{"formula": "amorphous In-Ga oxide (In:Ga = 1:5)", "case": "12 non-hydroxyl O atoms (those within 4 Å of the defect) at interstitial H (charge -1; as a hydroxyl; nearest metals Ga at 2.5 Å, In at 2.7 Å, Ga at 2.7 Å, Ga at 2.9 Å and Ga at 2.9 Å)", "xc": "r2SCAN meta-GGA", "remark": "not checked against measurements; a learned potential made the glass; metals trap two of the electrons, and in HSE06 such forms are almost never as stable as charge +1; without the cell's charged background, about 0.2 eV higher per unit of positive charge", "average initial-state O 1s core-level binding energy shift relative to the same atoms in the defect-free structure [eV]": -0.02}
{"formula": "indium zinc oxide (amorphous, 1 In per 5 Zn)", "case": "11 non-hydroxyl O atoms (those within 4 Å of the defect) at interstitial H (charge -1; as a hydroxyl; nearest metals Zn at 2.4 Å, Zn at 2.5 Å, Zn at 2.7 Å, Zn at 2.8 Å and Zn at 2.8 Å)", "xc": "r2SCAN meta-GGA", "remark": "not checked against measurements; a learned potential made the glass; it may ionize in a larger cell; metals trap two of the electrons, and in HSE06 such forms are almost never as stable as charge +1; without the cell's charged background, about 0.2 eV higher per unit of positive charge", "average initial-state O 1s core-level binding energy shift relative to the same atoms in the defect-free structure [eV]": -0.09}
{"formula": "indium zinc oxide (amorphous, 2 In per 1 Zn)", "case": "13 O atoms (those within 4 Å of the defect) at an O vacancy (charge 0; the missing O was bonded to 1 In and 2 Zn; nearest metals Zn at 1.7 Å, In at 1.8 Å, Zn at 2.4 Å, In at 3.5 Å and In at 3.5 Å)", "xc": "r2SCAN meta-GGA", "remark": "not checked against measurements; a learned potential made the glass; includes a lasting rearrangement of the glass", "average initial-state O 1s core-level binding energy shift relative to the same atoms in the defect-free structure [eV]": 0.06}
{"formula": "indium gallium oxide (amorphous, 2 In per 1 Ga)", "case": "12 O atoms (those within 4 Å of the defect) at an O vacancy (charge 0; the missing O was bonded to 2 In and 1 Ga; nearest metals In at 1.9 Å, In at 2.1 Å, Ga at 2.2 Å, In at 3.6 Å and In at 3.6 Å)", "xc": "r2SCAN meta-GGA", "remark": "not checked against measurements; a learned potential made the glass; it may ionize in a larger cell", "average initial-state O 1s core-level binding energy shift relative to the same atoms in the defect-free structure [eV]": 0.12}
{"formula": "amorphous Ga-Zn oxide (Ga:Zn = 2:1)", "case": "13 O atoms (those within 4 Å of the defect) at an O vacancy with one H 2.3 Å away (charge -1; as H on metal; the missing O was bonded to 2 Ga and 1 Zn; the metals nearest to the vacant site are Zn at 1.2 Å, Ga at 1.7 Å, Ga at 2.5 Å, Ga at 3.0 Å and Ga at 3.1 Å)", "xc": "r2SCAN meta-GGA", "remark": "not checked against measurements; a learned potential made the glass; metals trap two of the electrons; without the cell's charged background, about 0.2 eV higher per unit of positive charge", "average initial-state O 1s core-level binding energy shift relative to the same atoms in the defect-free structure [eV]": -0.19}
{"formula": "non-crystalline In2O3", "case": "13 O atoms (those within 4 Å of the defect) at interstitial H (charge -1; as H on metal; nearest metals In at 2.1 Å, In at 2.2 Å, In at 2.4 Å, In at 2.5 Å and In at 3.2 Å)", "xc": "r2SCAN meta-GGA", "remark": "not checked against measurements; a learned potential made the glass; usually not the lowest form at this charge; includes a lasting rearrangement of the glass; without the cell's charged background, about 0.2 eV higher per unit of positive charge", "average initial-state O 1s core-level binding energy shift relative to the same atoms in the defect-free structure [eV]": -0.08}
{"formula": "amorphous In-Ga-Zn oxide (In:Ga:Zn = 2:3:1)", "case": "11 non-hydroxyl O atoms (those within 4 Å of the defect) at interstitial H (charge -1; as a hydroxyl; nearest metals Ga at 2.5 Å, In at 2.7 Å, Ga at 2.9 Å, In at 2.9 Å and Ga at 3.1 Å)", "xc": "r2SCAN meta-GGA", "remark": "not checked against measurements; a learned potential made the glass; metals trap two of the electrons, and in HSE06 such forms are almost never as stable as charge +1; without the cell's charged background, about 0.2 eV higher per unit of positive charge", "average initial-state O 1s core-level binding energy shift relative to the same atoms in the defect-free structure [eV]": -0.07}
{"formula": "amorphous multicomponent oxide with In, Ga and Zn cations in a mole ratio of 1:3:6", "case": "12 O atoms (those within 4 Å of the defect) at interstitial H (charge -1; as H on metal; nearest metals Zn at 1.6 Å, Zn at 1.7 Å, Zn at 2.9 Å, Zn at 3.1 Å and Zn at 3.2 Å)", "xc": "r2SCAN meta-GGA", "remark": "not checked against measurements; a learned potential made the glass; usually not the lowest form at this charge; includes a lasting rearrangement of the glass; without the cell's charged background, about 0.2 eV higher per unit of positive charge", "average initial-state O 1s core-level binding energy shift relative to the same atoms in the defect-free structure [eV]": -0.01}